4H-ZnS, at 7.5 gigapascals; GW (G₀W₀@HSE06); calculated energy band gap: 4.3 eV [experimental value: ZnS (4H, P63mc) at ambient pressure: band gap = 3.85 eV]
NaLi₂F₃ in Immm, No. 71; DD-r2SCANH+SOC; calculated energy band gap: 13.5 eV
AgCuMnSiTe₄ in I4̄, No. 82; PBEsol; calculated energy band gap: 0.0 eV
Sr₃GeO₅ in P4̄3m, No. 215, lattice fixed to that of Ba₃GeO₅; r2SCAN+D3(BJ)-ATM; calculated energy band gap: 2.6 eV
Mg₂HgO₃ in C2/c, No. 15; HSE06; calculated energy band gap: 1.0 eV
In₂AlAsSb₂ in P3m1, No. 156, under biaxial strain of +1% in the (0001) plane; LC-ωPBE; calculated energy band gap: 4.6 eV
Sr2MgB2S6 in C2/m; HSE06; calculated energy band gap: 2.6 eV
Zn₂Sn₂Se₃Te in Cm, No. 8; AM05; calculated energy band gap: 0.4 eV
Ir₃In₂Al in P4/mmm, No. 123, under biaxial strain of +3.6% in the (001) plane; r2SCAN; calculated energy band gap: 0.0 eV
MgBi2F12 in P-1; DSH+SOC; calculated energy band gap: 7.9 eV
Hg₇Se₅Te₂ in R3m, No. 160; r2SCAN+D4; calculated energy band gap: 0.0 eV
Cu4Ni2Sn3Sb3 in R32; PBEsol+DMFT; calculated energy band gap: 0.0 eV